Relaxed structures from a DFT study of these cases:
- the reaction Cu(py)* + pyridine(g) → Cu(py)2* (py = pyridine) at a top Cu atom (originally bonded to 3 Cl) on CuCl(110)
- the reaction Cu(py)2* + Cl* → Cu vacancy + CuCl(py)2(g) (py = pyridine) at a top Cu atom (originally bonded to 3 Cl) on CuCl(110)
- the reaction Cu* + Cl* → Cu vacancy + CuCl(g) at a top Cu atom (originally bonded to 3 Cl) on CuCl(110)
- the reaction Cu* + Cl* + 2 pyridine(g) → Cu vacancy + CuCl(py)2(g) (py = pyridine) at a top Cu atom (originally bonded to 3 Cl) on CuCl(110)
- the etch reaction CuCl(s) + 2 pyridine(g) → CuCl(py)2(g) (py = pyridine) of bulk CuCl (F-43m)
- a top Cu atom (originally bonded to 3 Cl) carrying 1 py (py = pyridine) on CuCl(110)
- a top Cu atom (originally bonded to 3 Cl) carrying 2 py (py = pyridine) on CuCl(110)

They can include metastable forms and reference structures, such as a clean host or a free molecule. Learned potentials proposed many of the starting structures, and made any amorphous part.

A slab (C10Cl40Cu40H10N2), relaxed in r2SCAN+rVV10 with the first 32 atoms held:
102
Lattice="13.0353 0 0 -4.3451 12.2898 0 0 0 27.5" pbc="T T F"
Cl 12.092 0.632 6
Cl 7.573 3.756 6.148
Cl -0.889 9.803 6.06
Cl 0.627 3.82 6.333
Cl 3.107 6.953 6.313
Cl 5.099 0.715 6.448
Cl 9.608 7.147 6.45
Cl 5.309 10.296 6.463
Cu 8.016 5.711 7.099
Cu 1.366 5.764 7.077
Cu 10.294 0.225 7.222
Cu 11.758 2.483 7.181
Cu 5.871 2.699 7.224
Cu 3.611 8.974 7.188
Cu -2.691 9.455 7.328
Cu -1.094 11.67 7.266
Cu 2.145 3.43 7.918
Cu 6.045 8.844 7.964
Cu 6.531 0.424 8.143
Cu -1.965 7.074 8.071
Cl 1.945 0.923 8.221
Cl 4.275 4.064 8.2
Cu 4.342 6.754 8.201
Cu 12.612 0.35 8.257
Cu 8.169 3.28 8.26
Cl 10.572 4.003 8.264
Cu -0.366 9.421 8.283
Cl 8.449 10.142 8.255
Cl 1.986 10.181 8.281
Cl 8.697 0.835 8.622
Cl 6.624 6.789 8.587
Cl 0.17 7.002 8.607
Cu 11.819 2.8 9.718
Cu 3.236 8.93 9.696
Cu 5.37 2.866 9.784
Cu -3.216 9.308 9.849
Cu 3.303 0.129 9.867
Cl 0.979 3.704 10.06
Cl 5.366 9.938 10.118
Cl 9.849 6.978 10.177
Cl 5.489 0.669 10.285
Cl 7.527 3.853 10.329
Cl 3.277 6.762 10.282
Cl -1.104 10.056 10.346
Cl 11.818 0.625 10.358
Cu 1.132 5.895 10.682
Cu 7.82 6.103 10.774
Cu 5.049 12.065 10.762
Cl 2.104 9.787 11.803
Cl 4.434 3.662 11.937
Cl 10.998 3.906 11.877
Cl 8.609 9.956 11.95
Cl 2.244 0.826 11.957
Cu 2.198 3.646 12.064
Cl -0.185 7.004 12.213
Cl 6.318 7.087 12.201
Cu 6.242 9.517 12.166
Cu 0.136 0.184 12.276
Cl 8.739 1.232 12.346
Cu 10.484 6.282 12.271
Cu 8.838 4.11 12.352
Cu -0.113 9.4 12.405
Cu 2.916 11.826 12.375
Cu 3.939 5.734 12.464
Cu -0.815 2.497 13.196
Cu 1.535 5.81 13.23
Cu 3.835 9.503 13.169
Cu -0.661 11.879 13.169
Cu 8.177 6.43 13.282
Cu 9.734 8.579 13.265
Cu 5.358 11.681 13.254
Cl 5.671 0.243 13.936
Cl 11.77 0.497 14.008
Cl 0.908 3.754 13.954
Cl 7.351 4.238 13.973
Cl 3.18 7.199 13.964
Cl -1.474 9.954 14.091
Cl 5.644 9.774 14.416
Cl 10.021 6.768 14.519
Cu 6.462 2.266 15.214
H 5.194 4.889 15.515
N 4.739 2.894 15.79
H 9.039 3.478 15.819
N 8.137 1.625 15.915
C 4.452 4.204 15.905
H 4.075 0.963 16.09
H 3.081 11.983 16.06
C 3.824 2.008 16.226
C 9.17 2.457 16.154
C 8.267 0.338 16.289
C 3.284 4.662 16.489
H 3.106 5.728 16.547
C 10.331 2.043 16.779
C 2.634 2.391 16.815
H 11.133 2.755 16.93
C 5.053 12.144 16.924
C 2.36 3.743 16.963
H 1.934 1.632 17.14
C 10.451 0.719 17.18
H 5.102 11.099 17.195
H 1.435 4.076 17.417
H 11.353 0.364 17.663

A slab (C10Cl40Cu40H10N2), relaxed in r2SCAN+rVV10 with the first 32 atoms held:
102
Lattice="13.0353 0 0 -4.3451 12.2898 0 0 0 27.5" pbc="T T F"
Cl 12.092 0.632 6
Cl 7.573 3.756 6.148
Cl -0.889 9.803 6.06
Cl 0.627 3.82 6.333
Cl 3.107 6.953 6.313
Cl 5.099 0.715 6.448
Cl 9.608 7.147 6.45
Cl 5.309 10.296 6.463
Cu 8.016 5.711 7.099
Cu 1.366 5.764 7.077
Cu 10.294 0.225 7.222
Cu 11.758 2.483 7.181
Cu 5.871 2.699 7.224
Cu 3.611 8.974 7.188
Cu -2.691 9.455 7.328
Cu -1.094 11.67 7.266
Cu 2.145 3.43 7.918
Cu 6.045 8.844 7.964
Cu 6.531 0.424 8.143
Cu -1.965 7.074 8.071
Cl 1.945 0.923 8.221
Cl 4.275 4.064 8.2
Cu 4.342 6.754 8.201
Cu 12.612 0.35 8.257
Cu 8.169 3.28 8.26
Cl 10.572 4.003 8.264
Cu -0.366 9.421 8.283
Cl 8.449 10.142 8.255
Cl 1.986 10.181 8.281
Cl 8.697 0.835 8.622
Cl 6.624 6.789 8.587
Cl 0.17 7.002 8.607
Cu 11.809 2.8 9.717
Cu 3.268 9.004 9.736
Cu 5.459 2.991 9.808
Cu -3.211 9.306 9.848
Cu -1.244 12.162 9.85
Cl 0.978 3.716 10.056
Cl 5.412 9.933 10.113
Cl 5.328 0.716 10.195
Cl 9.858 6.955 10.182
Cl 3.273 6.805 10.281
Cl 11.861 0.631 10.379
Cl 7.588 3.804 10.362
Cl -1.06 9.942 10.39
Cu 1.132 5.919 10.676
Cu 5.262 12.114 10.73
Cu 7.843 6.064 10.781
Cl 4.446 3.656 11.942
Cl 11.018 3.854 11.905
Cl 2.244 9.937 11.865
Cl 2.264 0.763 11.959
Cu 2.2 3.669 12.015
Cl 8.637 9.936 11.956
Cu 6.096 0.092 12.203
Cl -0.166 7.015 12.227
Cl 6.342 7.048 12.201
Cu 6.268 9.488 12.163
Cl 8.437 0.891 12.316
Cu 10.511 6.242 12.27
Cu 0.173 0.153 12.366
Cu 8.888 4.031 12.433
Cu 3.942 5.74 12.429
Cu 0.13 9.498 12.504
Cu -0.705 2.507 13.243
Cu 1.526 5.808 13.219
Cu 3.916 9.401 13.199
Cu 5.341 11.605 13.246
Cu -0.585 11.909 13.202
Cu 8.195 6.378 13.282
Cu 9.757 8.538 13.258
Cl 11.713 0.523 13.979
Cl 1.013 3.734 13.99
Cl 7.355 4.18 13.985
Cl 3.19 7.181 13.956
Cl -1.429 9.909 14.037
Cl 5.571 0.259 14.361
Cl 5.718 9.744 14.436
Cl 10.029 6.733 14.523
Cu 6.493 2.362 15.463
H 5.405 5.051 15.686
N 4.81 3.101 16.01
H 9.054 3.58 15.959
N 8.195 1.707 16.065
C 4.609 4.43 16.078
H 3.192 12.044 16.201
C 9.224 2.554 16.261
C 8.374 0.414 16.395
H 4.008 1.23 16.357
C 3.827 2.293 16.453
C 3.459 4.985 16.613
H 3.353 6.061 16.635
C 10.43 2.151 16.803
H 11.224 2.877 16.923
C 5.207 12.229 16.946
C 2.649 2.775 16.989
C 2.461 4.147 17.084
C 10.601 0.821 17.161
H 5.296 11.178 17.183
H 1.89 2.076 17.316
H 1.547 4.555 17.497
H 11.538 0.473 17.576

A slab (C10Cl40Cu40H10N2), relaxed in r2SCAN+rVV10 with the first 32 atoms held:
102
Lattice="13.0353 0 0 -4.3451 12.2898 0 0 0 27.5" pbc="T T F"
Cl 12.092 0.632 6
Cl 7.573 3.756 6.148
Cl -0.889 9.803 6.06
Cl 0.627 3.82 6.333
Cl 3.107 6.953 6.313
Cl 5.099 0.715 6.448
Cl 9.608 7.147 6.45
Cl 5.309 10.296 6.463
Cu 8.016 5.711 7.099
Cu 1.366 5.764 7.077
Cu 10.294 0.225 7.222
Cu 11.758 2.483 7.181
Cu 5.871 2.699 7.224
Cu 3.611 8.974 7.188
Cu -2.691 9.455 7.328
Cu -1.094 11.67 7.266
Cu 2.145 3.43 7.918
Cu 6.045 8.844 7.964
Cu 6.531 0.424 8.143
Cu -1.965 7.074 8.071
Cl 1.945 0.923 8.221
Cl 4.275 4.064 8.2
Cu 4.342 6.754 8.201
Cu 12.612 0.35 8.257
Cu 8.169 3.28 8.26
Cl 10.572 4.003 8.264
Cu -0.366 9.421 8.283
Cl 8.449 10.142 8.255
Cl 1.986 10.181 8.281
Cl 8.697 0.835 8.622
Cl 6.624 6.789 8.587
Cl 0.17 7.002 8.607
Cu 11.813 2.784 9.705
Cu 3.3 9.02 9.724
Cu 5.505 3.016 9.797
Cu -3.247 9.296 9.867
Cu -1.237 12.224 9.878
Cl 1.017 3.678 10.057
Cl 5.442 9.921 10.13
Cl 5.314 0.742 10.227
Cl 9.845 6.966 10.19
Cl 3.279 6.82 10.276
Cl 11.85 0.617 10.379
Cl 7.625 3.812 10.38
Cl -1.094 9.981 10.352
Cu 1.155 5.877 10.647
Cu 5.228 12.11 10.716
Cu 7.86 6.062 10.86
Cl 11.107 3.885 11.835
Cl 2.289 10.013 11.811
Cl 4.479 3.701 11.942
Cl 2.228 0.761 12.018
Cu 2.227 3.673 12.023
Cl 8.602 9.957 11.996
Cl -0.143 7.007 12.161
Cu 6.254 9.463 12.2
Cu 6.035 0.138 12.279
Cl 8.371 0.883 12.289
Cu 10.522 6.25 12.275
Cl 6.367 7.024 12.294
Cu 0.114 0.202 12.408
Cu 8.995 3.988 12.429
Cu 3.93 5.785 12.415
Cu 0.211 9.509 12.365
Cu -0.659 2.575 13.248
Cu 1.502 5.802 13.199
Cu 9.679 8.491 13.244
Cu 3.898 9.391 13.194
Cu 5.265 11.587 13.212
Cu -0.628 11.923 13.292
Cu 8.226 6.27 13.372
Cl 11.578 0.633 13.947
Cl 3.131 7.237 13.919
Cl -1.38 9.812 13.85
Cl 1.075 3.738 14.028
Cl 7.687 4.131 14.144
Cl 5.509 0.291 14.464
Cl 10.125 6.767 14.534
Cl 5.678 9.787 14.468
H 5.296 3.058 14.774
H 5.506 5.476 15.232
H 0.771 0.339 15.418
C 4.64 3.546 15.482
Cu 3.523 0.902 15.711
C 4.751 4.899 15.749
H 7.953 10.733 15.873
C -3.215 11.755 15.947
N 3.719 2.77 16.079
C 8.981 10.689 16.21
N -1.915 11.762 16.302
C 3.886 5.48 16.665
H 3.947 6.54 16.879
C 9.486 9.585 16.885
C 2.878 3.34 16.962
C -1.434 10.693 16.962
H 8.858 8.728 17.091
H -0.38 10.722 17.209
C 2.931 4.683 17.281
C -2.218 9.599 17.277
H 2.141 2.684 17.41
H -1.774 8.757 17.792
H 2.227 5.092 17.994

A slab (C10Cl40Cu40H10N2), relaxed in r2SCAN+rVV10 with the first 32 atoms held:
102
Lattice="13.0353 0 0 -4.3451 12.2898 0 0 0 27.5" pbc="T T F"
Cl 12.092 0.632 6
Cl 7.573 3.756 6.148
Cl -0.889 9.803 6.06
Cl 0.627 3.82 6.333
Cl 3.107 6.953 6.313
Cl 5.099 0.715 6.448
Cl 9.608 7.147 6.45
Cl 5.309 10.296 6.463
Cu 8.016 5.711 7.099
Cu 1.366 5.764 7.077
Cu 10.294 0.225 7.222
Cu 11.758 2.483 7.181
Cu 5.871 2.699 7.224
Cu 3.611 8.974 7.188
Cu -2.691 9.455 7.328
Cu -1.094 11.67 7.266
Cu 2.145 3.43 7.918
Cu 6.045 8.844 7.964
Cu 6.531 0.424 8.143
Cu -1.965 7.074 8.071
Cl 1.945 0.923 8.221
Cl 4.275 4.064 8.2
Cu 4.342 6.754 8.201
Cu 12.612 0.35 8.257
Cu 8.169 3.28 8.26
Cl 10.572 4.003 8.264
Cu -0.366 9.421 8.283
Cl 8.449 10.142 8.255
Cl 1.986 10.181 8.281
Cl 8.697 0.835 8.622
Cl 6.624 6.789 8.587
Cl 0.17 7.002 8.607
Cu 11.831 2.83 9.726
Cu 3.217 8.923 9.721
Cu 5.444 2.961 9.782
Cu -3.204 9.334 9.863
Cu -1.284 12.153 9.868
Cl 1.002 3.73 10.061
Cl 5.403 9.899 10.11
Cl 5.329 0.719 10.208
Cl 9.798 6.978 10.18
Cl 7.545 3.853 10.337
Cl 3.316 6.75 10.308
Cl 11.911 0.659 10.391
Cl -1.048 9.936 10.4
Cu 1.158 5.974 10.667
Cu 5.336 12.093 10.657
Cu 7.781 6.099 10.828
Cl 2.228 9.842 11.797
Cl 10.934 3.847 11.885
Cl 8.634 10.004 11.947
Cl 4.497 3.713 11.954
Cu 2.267 3.825 11.993
Cl 2.343 0.671 12.051
Cu 6.102 0.155 12.209
Cl 8.47 0.981 12.169
Cu 10.116 6.065 12.24
Cl -0.205 6.959 12.219
Cu 6.293 9.606 12.169
Cl 6.312 7.081 12.255
Cu 0.208 0.192 12.434
Cu 8.75 3.604 12.36
Cu 0.114 9.331 12.483
Cu 4.154 5.738 12.751
Cu -0.686 2.584 13.196
Cu 1.595 5.954 13.205
Cu 3.907 9.618 13.166
Cu -0.452 11.816 13.223
Cu 5.411 11.785 13.183
Cu 9.907 8.761 13.278
Cu 7.711 5.734 13.394
Cl 1.011 3.84 13.893
Cl 11.725 0.637 14.02
Cl 3.219 7.238 14.087
Cl -1.319 9.828 14.145
Cl 7.433 3.647 14.185
Cl 9.608 6.799 14.291
Cl 5.682 9.928 14.405
Cl 1.45 12.146 14.363
H 4.818 2.295 14.56
Cu 5.65 5.067 15.023
C 4.094 2.663 15.274
H 3.193 0.76 15.616
N 4.143 3.977 15.552
C 3.18 1.812 15.873
H 5.006 7.742 16.026
N 6.523 6.356 16.185
C 3.254 4.476 16.431
H 8.128 5.091 16.479
C 5.928 7.508 16.541
H 3.311 5.543 16.611
C 2.274 2.329 16.785
C 7.673 6.02 16.801
C 2.314 3.689 17.067
H 1.541 1.687 17.259
C 6.461 8.359 17.494
H 5.948 9.284 17.722
H 1.617 4.144 17.758
C 8.259 6.815 17.768
C 7.649 8.011 18.119
H 9.191 6.501 18.219
H 8.094 8.662 18.861

A slab (C10Cl40Cu40H10N2), relaxed in r2SCAN+rVV10 with the first 32 atoms held:
102
Lattice="13.0353 0 0 -4.3451 12.2898 0 0 0 27.5" pbc="T T F"
Cl 12.092 0.632 6
Cl 7.573 3.756 6.148
Cl -0.889 9.803 6.06
Cl 0.627 3.82 6.333
Cl 3.107 6.953 6.313
Cl 5.099 0.715 6.448
Cl 9.608 7.147 6.45
Cl 5.309 10.296 6.463
Cu 8.016 5.711 7.099
Cu 1.366 5.764 7.077
Cu 10.294 0.225 7.222
Cu 11.758 2.483 7.181
Cu 5.871 2.699 7.224
Cu 3.611 8.974 7.188
Cu -2.691 9.455 7.328
Cu -1.094 11.67 7.266
Cu 2.145 3.43 7.918
Cu 6.045 8.844 7.964
Cu 6.531 0.424 8.143
Cu -1.965 7.074 8.071
Cl 1.945 0.923 8.221
Cl 4.275 4.064 8.2
Cu 4.342 6.754 8.201
Cu 12.612 0.35 8.257
Cu 8.169 3.28 8.26
Cl 10.572 4.003 8.264
Cu -0.366 9.421 8.283
Cl 8.449 10.142 8.255
Cl 1.986 10.181 8.281
Cl 8.697 0.835 8.622
Cl 6.624 6.789 8.587
Cl 0.17 7.002 8.607
Cu 11.815 2.822 9.723
Cu 3.206 8.949 9.71
Cu 3.322 0.136 9.842
Cu 5.394 2.838 9.762
Cu -3.211 9.296 9.842
Cl 0.973 3.713 10.067
Cl 5.321 9.948 10.12
Cl 9.88 6.966 10.19
Cl 5.495 0.642 10.303
Cl 7.561 3.821 10.348
Cl 3.247 6.782 10.265
Cl -1.099 10.052 10.343
Cl 11.864 0.646 10.374
Cu 1.102 5.91 10.683
Cu 5.266 12.102 10.737
Cu 7.866 6.062 10.775
Cl 4.433 3.621 11.879
Cl 10.996 3.867 11.927
Cl 2.113 9.78 11.93
Cl 8.575 9.964 11.897
Cl 2.28 0.819 11.957
Cu 2.191 3.644 12.054
Cl 6.323 7.091 12.118
Cu 6.198 9.521 12.137
Cu 0.188 0.202 12.333
Cl 8.649 1.098 12.302
Cu 10.453 6.242 12.294
Cl -0.18 6.988 12.267
Cu 8.85 4.071 12.439
Cu 4.014 5.71 12.365
Cu -0.118 9.399 12.394
Cu 2.767 11.793 12.755
Cu 1.599 5.826 13.2
Cu 9.595 8.516 13.209
Cu -0.622 11.918 13.221
Cu -0.702 2.537 13.261
Cu 8.128 6.393 13.306
Cu 5.295 11.632 13.336
Cu 3.841 9.477 13.361
Cl 3.31 7.136 13.92
Cl 11.736 0.524 13.975
Cl 1.01 3.774 14.027
Cl 7.336 4.318 13.997
Cl -1.615 9.987 13.961
Cl 5.579 0.278 14.259
Cl 5.837 9.696 14.411
Cl 10.013 6.805 14.538
H 7.743 1.933 15.062
H 0.676 10.093 15.092
Cu 3.311 11.284 15.291
C 8.587 1.699 15.697
C 1.208 9.377 15.701
H 9.183 3.726 15.931
H -0.44 8.043 15.895
N 8.806 0.397 15.953
N 2.494 9.668 15.964
C 9.402 2.701 16.197
C 0.59 8.231 16.17
C 9.851 0.07 16.74
C 3.193 8.811 16.735
H 4.233 9.059 16.904
H 5.668 11.302 16.904
C 10.478 2.356 17.002
C 1.315 7.354 16.963
C 10.698 1.015 17.284
H 0.865 6.442 17.334
C 2.638 7.66 17.258
H 11.141 3.118 17.393
H 11.531 0.693 17.894
H 3.249 7.001 17.86

A slab (C10Cl40Cu40H10N2), relaxed in r2SCAN+rVV10 with the first 32 atoms held:
102
Lattice="13.0353 0 0 -4.3451 12.2898 0 0 0 27.5" pbc="T T F"
Cl 12.092 0.632 6
Cl 7.573 3.756 6.148
Cl -0.889 9.803 6.06
Cl 0.627 3.82 6.333
Cl 3.107 6.953 6.313
Cl 5.099 0.715 6.448
Cl 9.608 7.147 6.45
Cl 5.309 10.296 6.463
Cu 8.016 5.711 7.099
Cu 1.366 5.764 7.077
Cu 10.294 0.225 7.222
Cu 11.758 2.483 7.181
Cu 5.871 2.699 7.224
Cu 3.611 8.974 7.188
Cu -2.691 9.455 7.328
Cu -1.094 11.67 7.266
Cu 2.145 3.43 7.918
Cu 6.045 8.844 7.964
Cu 6.531 0.424 8.143
Cu -1.965 7.074 8.071
Cl 1.945 0.923 8.221
Cl 4.275 4.064 8.2
Cu 4.342 6.754 8.201
Cu 12.612 0.35 8.257
Cu 8.169 3.28 8.26
Cl 10.572 4.003 8.264
Cu -0.366 9.421 8.283
Cl 8.449 10.142 8.255
Cl 1.986 10.181 8.281
Cl 8.697 0.835 8.622
Cl 6.624 6.789 8.587
Cl 0.17 7.002 8.607
Cu 11.807 2.816 9.725
Cu 5.503 2.987 9.786
Cu 3.225 9.017 9.761
Cu -3.215 9.293 9.847
Cu -1.226 12.199 9.858
Cl 0.975 3.724 10.063
Cl 5.367 9.944 10.107
Cl 5.354 0.697 10.213
Cl 9.893 6.952 10.195
Cl 3.249 6.817 10.261
Cl 11.868 0.646 10.381
Cl 7.624 3.79 10.377
Cl -1.06 9.961 10.378
Cu 1.11 5.925 10.688
Cu 7.889 6.046 10.789
Cu 5.316 12.104 10.771
Cl 4.451 3.622 11.885
Cl 11.026 3.861 11.938
Cl 8.602 9.963 11.898
Cl 2.292 0.781 11.97
Cu 2.202 3.678 12.025
Cl 2.253 9.915 11.971
Cl 6.347 7.072 12.119
Cu 6.216 9.512 12.139
Cu 6.105 0.123 12.242
Cl 8.445 0.868 12.318
Cu 4.022 5.724 12.331
Cu 10.495 6.248 12.303
Cl -0.148 7.025 12.273
Cu 0.201 0.195 12.375
Cu 8.918 4.055 12.518
Cu 0.091 9.501 12.468
Cu 1.597 5.841 13.203
Cu 9.631 8.521 13.209
Cu -0.525 11.941 13.219
Cu -0.641 2.541 13.283
Cu 8.157 6.387 13.312
Cu 3.907 9.428 13.391
Cu 5.268 11.575 13.362
Cl 3.33 7.111 13.926
Cl -1.548 9.98 13.926
Cl 11.703 0.548 13.951
Cl 1.061 3.777 14.03
Cl 7.357 4.302 14.006
Cl 5.624 0.267 14.424
Cl 5.897 9.676 14.425
Cl 10.035 6.815 14.545
H 7.807 1.915 15.05
H 0.695 10.067 15.143
Cu 3.322 11.271 15.375
C 8.648 1.679 15.689
C 1.238 9.344 15.735
H 9.26 3.703 15.914
H -0.407 8.007 15.94
N 8.853 0.376 15.955
N 2.528 9.634 15.981
C 9.471 2.676 16.185
C 0.627 8.194 16.203
C 9.893 0.046 16.748
C 3.237 8.77 16.735
H 4.281 9.015 16.889
H 5.699 11.278 16.92
C 10.539 2.328 16.997
C 1.363 7.312 16.98
C 10.746 0.987 17.289
C 2.689 7.616 17.259
H 11.207 3.087 17.387
H 0.918 6.397 17.351
H 3.308 6.953 17.849
H 11.574 0.661 17.905

A slab (C10Cl40Cu40H10N2), relaxed in r2SCAN+rVV10 with the first 32 atoms held:
102
Lattice="13.0353 0 0 -4.3451 12.2898 0 0 0 27.5" pbc="T T F"
Cl 12.092 0.632 6
Cl 7.573 3.756 6.148
Cl -0.889 9.803 6.06
Cl 0.627 3.82 6.333
Cl 3.107 6.953 6.313
Cl 5.099 0.715 6.448
Cl 9.608 7.147 6.45
Cl 5.309 10.296 6.463
Cu 8.016 5.711 7.099
Cu 1.366 5.764 7.077
Cu 10.294 0.225 7.222
Cu 11.758 2.483 7.181
Cu 5.871 2.699 7.224
Cu 3.611 8.974 7.188
Cu -2.691 9.455 7.328
Cu -1.094 11.67 7.266
Cu 2.145 3.43 7.918
Cu 6.045 8.844 7.964
Cu 6.531 0.424 8.143
Cu -1.965 7.074 8.071
Cl 1.945 0.923 8.221
Cl 4.275 4.064 8.2
Cu 4.342 6.754 8.201
Cu 12.612 0.35 8.257
Cu 8.169 3.28 8.26
Cl 10.572 4.003 8.264
Cu -0.366 9.421 8.283
Cl 8.449 10.142 8.255
Cl 1.986 10.181 8.281
Cl 8.697 0.835 8.622
Cl 6.624 6.789 8.587
Cl 0.17 7.002 8.607
Cu 11.805 2.816 9.727
Cu 5.403 2.84 9.761
Cu 3.175 8.995 9.778
Cu -3.182 9.331 9.839
Cu 3.338 0.203 9.852
Cl 0.962 3.718 10.063
Cl 5.335 9.958 10.095
Cl 9.878 6.984 10.177
Cl 5.516 0.64 10.31
Cl 7.562 3.835 10.345
Cl 3.274 6.794 10.263
Cl 11.82 0.644 10.359
Cl -1.074 10.069 10.365
Cu 1.176 5.903 10.694
Cu 7.87 6.073 10.77
Cu 5.131 12.064 10.797
Cl 2.238 0.858 11.93
Cl 4.448 3.611 11.874
Cl 10.981 3.894 11.915
Cl 2.134 9.75 11.915
Cl 8.575 9.996 11.87
Cu 2.207 3.624 12.04
Cl 6.334 7.114 12.102
Cu 6.205 9.561 12.125
Cu 0.137 0.221 12.298
Cl 8.672 1.185 12.322
Cu 10.433 6.279 12.29
Cl -0.172 6.913 12.29
Cu 4.056 5.707 12.353
Cu -0.842 9.056 12.428
Cu 8.844 4.094 12.457
Cu 2.838 11.785 12.542
Cu -0.751 2.546 13.243
Cu 1.678 5.791 13.241
Cu 9.622 8.558 13.181
Cu 8.122 6.427 13.308
Cu 3.86 9.492 13.312
Cu -0.667 12.045 13.253
Cu 5.293 11.662 13.352
Cl 3.357 7.114 13.93
Cl 11.737 0.535 13.993
Cl 0.994 3.76 14.001
Cl 7.336 4.358 14.013
Cl 5.631 0.289 14.123
Cl -1.745 10.192 14.089
Cl 5.834 9.69 14.396
Cl 9.999 6.854 14.541
H 0.696 10.018 14.825
H 7.712 1.964 15.052
Cu 3.251 11.327 15.153
C 1.198 9.356 15.517
C 8.541 1.707 15.698
H -0.441 8.007 15.708
N 2.456 9.695 15.843
N 8.761 0.395 15.9
H 9.117 3.725 16.04
C 0.571 8.232 16.023
C 9.335 2.689 16.264
C 9.786 0.039 16.699
C 3.122 8.906 16.707
H 5.608 11.266 16.816
C 1.262 7.423 16.912
H 4.142 9.192 16.928
C 10.391 2.314 17.082
C 10.611 0.962 17.31
H 0.806 6.527 17.314
C 2.559 7.774 17.264
H 11.036 3.06 17.528
H 11.429 0.617 17.928
H 3.144 7.167 17.943
